DFT results

Task: estimate the transition-state theory on rev-vdW-DF2//r2SCAN+rVV10 (no better than guessing on published processes) result for the initial uptake of tetrakis(dimethylamido)hafnium after the inhibitor acetylacetone (enol) (100 Pa; a layer with a one-molecule gap in each cell wherever it stays) on TiN(111), with a full layer of O in the places of the next N, and H on one O in three versus amorphous HfO2 with 6.7 OH per nm² (precursor at 10 Pa) (remark: this method missed its lab check on sticking probabilities; first steps on ideal surfaces, not a film's selectivity; one patch of a glass that a learned potential made; the limits are for a further step that takes 1 s or no time; this approach missed its lab check on selectivity; uptake on HfO2 is rough; uptake on oxidised TiN is rough).
Answer: lower limit of log10 of the uptake rate on oxidised TiN over that on HfO2 (150 °C) 10.9, lower limit of log10 of the uptake rate on oxidised TiN over that on HfO2 (250 °C) 10.8, upper limit of log10 of the uptake rate on oxidised TiN over that on HfO2 (150 °C) 20.4 and upper limit of log10 of the uptake rate on oxidised TiN over that on HfO2 (250 °C) 18.5